First-principles data

* CuLi2S2 [Pmm2], neutral Cu vacancy defect, 30-site supercell, all Δμ = 0 relative to the elemental phases: GGA-PBE E_f 1.66 eV
* In2Ga3AlP6 [P3m1], neutral Ga vacancy (site 3 of 3), 36-atom cell, from the pure elements: PET-OMat-S (machine-learned potential) E_f 4.19 eV
* ordered GaP0.5Sb0.5 [R3m], neutral H interstitial defect, 28-site supercell, all Δμ = 0 relative to the elemental phases: LDA (remark: doubtful: it includes the strain energy of another functional's geometry) E_f 0.66 eV
* Al8Cu4Lu [Immm], neutral Al-on-Cu antisite, 26-site supercell, all Δμ = 0 relative to the elemental phases: MACE-MPA-0 (machine-learned potential) E_f 0.99 eV
* Hg3Pd7Ba2O14 [C2/m], neutral B interstitial defect, 26-site supercell, all Δμ = 0 relative to the elemental phases: r²SCAN E_f -1.51 eV
* NbTaTiC3 [I4mm], neutral C vacancy defect (next to 1 Nb, 4 Ta and 1 Ti), 30-site supercell, all Δμ = 0 relative to the elemental phases: PET-OMAD-S (machine-learned potential) E_f 0.66 eV
* Al2Zr4CN [P-3m1], neutral N vacancy defect, 32-site supercell, all Δμ = 0 relative to the elemental phases: GGA-PBEsol E_f 4.90 eV
* aluminum antimonide [P1], neutral H interstitial defect, in the antimony-rich limit, using a cell of 30 atoms: GGA-PBEsol E_f 0.22 eV